Q: What does r2SCAN+rVV10 give for a gain peak (mostly the symmetric C-H stretch of CH3 bonded to Si) in the infrared difference spectrum (after less before, reacting groups only, field normal to the surface, 20 cm-1 line width) of the step Si-H* + SiMe3(NMe2) → Si-SiMe3* + HNMe2 on Si(100)-(2×1), with one H on each dimer atom (1.2 nm² cell) (remark: not checked against measurements; this method's intensities are noisy on Si and Ge, and weak ones by twofold or more; the product may have lower forms)?
A: The increase in infrared intensity per cell (equivalent single line of the same height) is 8.1 km/mol.

Task: estimate the r2SCAN+rVV10 result for a gain peak (mostly the skeletal bend at C bonded to two C and Si) in the infrared difference spectrum (after less before, reacting groups only, field normal to the surface, 20 cm-1 line width) of the step O-H* + SiPh(OMe)3 → O-SiPh(OMe)2* + MeOH on amorphous SiO$_2$ with 4.1 OH/nm² (1.5 nm² cell) (remark: not checked against measurements; one small patch, and a learned potential made the glass; the product may have lower forms).
Answer: increase in infrared intensity per cell (equivalent single line of the same height) 14 km/mol

Q: What does r2SCAN+rVV10 give for a gain peak (mostly the O-H stretch of hydrogen-bonded OH bonded to two Al) in the infrared difference spectrum (after less before, reacting groups only, field normal to the surface, 20 cm-1 line width) of the step O-H* + SiCl4 → O-SiCl3* + HCl on hydroxylated α-Al$_2$O$_3$(0001) (15.3 bridging OH/nm²) (1.4 nm² cell) (remark: not checked against measurements; the product may have lower forms)?
A: The increase in infrared intensity per cell (equivalent single line of the same height) is 130 km/mol.